Computed values

TaRu₃, thin film exposing the (0001) face, roughly 9 Å in thickness, outermost Ru sites occupied by Co | v2-sregTM | density of states within about 0.2 eV of the Fermi level 1.046 states/eV per atom | spin polarisation near the Fermi level -13.45 % | largest spin moment on one atom 1.452 μB
Mg₂InBi in Pmmn, (100) facet, film 10.5 angstroms in thickness | PBEsol+D3(BJ) (remark: doubtful: the cell's symmetry or starting geometry may have kept it from a lower structure) | density of states within about 0.2 eV of the Fermi level 0.424 states/eV per atom
Al₂Cu in P2₁/m, (010) facet, film 8.4 angstroms in thickness | HSE06 hybrid DFT (remark: doubtful) | density of states within about 0.2 eV of the Fermi level 0.218 states/eV per atom
Heusler TiPd2Al in Fm-3m, (110) surface, 19.7 Å film | HISS | density of states within about 0.2 eV of the Fermi level 0.481 states/eV per atom
HfNbSn in I4/mmm, (001) surface, 15.2 Å film | r²SCAN+SOC | density of states within about 0.2 eV of the Fermi level 0.400 states/eV per atom
TiRhCu in I4mm, (110) surface, 8.9 Å film | HSE06 hybrid DFT | density of states within about 0.2 eV of the Fermi level 0.469 states/eV per atom
Pt₃Ag₂ in I4/mmm, (101) facet, film 8.3 angstroms in thickness | GGA-PBEsol | density of states within about 0.2 eV of the Fermi level 0.922 states/eV per atom
CaY4Pt5 in P4/mmm, (101) surface, 13.5 Å film | r²SCAN+SOC | density of states within about 0.2 eV of the Fermi level 0.542 states/eV per atom
Ti5Zn2Al in I4/mmm | HSE06 hybrid DFT | density of states within about 0.2 eV of the Fermi level 0.700 states/eV per atom
Fe3PtNi3 in I4mm, (100) surface, 5.1 Å film | HSE06 hybrid DFT (remark: doubtful: the cells may differ in a second way, such as a distortion that only some of them made, so their differences needn't come from the stated change) | density of states within about 0.2 eV of the Fermi level 0.319 states/eV per atom | spin polarisation near the Fermi level -23.51 %
kotulskite (palladium monotelluride), (10-10) facet, film 3.6 angstroms in thickness | SCAN+rVV10 | density of states within about 0.2 eV of the Fermi level 0.585 states/eV per atom
Bi₃Te₂Se₂ in C2/m, (001) facet, film 14.8 angstroms in thickness | r²SCAN+D4 | density of states within about 0.2 eV of the Fermi level 0.365 states/eV per atom
LaIrAl₃ in I4mm | HSE06 hybrid DFT | density of states within about 0.2 eV of the Fermi level 0.498 states/eV per atom
Zr₄TiC₅ in I4/mmm, (110) facet, film 9.2 angstroms in thickness | HSE06 hybrid DFT | density of states within about 0.2 eV of the Fermi level 0.095 states/eV per atom
Ag₉Cu in P4/mmm | r2SCAN meta-GGA | density of states within about 0.2 eV of the Fermi level 0.265 states/eV per atom
LaAgCu, thin film exposing the (110) face, thickness ≈ 8 Å, indices referred to the ordered cell, Sc substituted for the outermost La | r2SCAN meta-GGA | density of states within about 0.2 eV of the Fermi level 0.712 states/eV per atom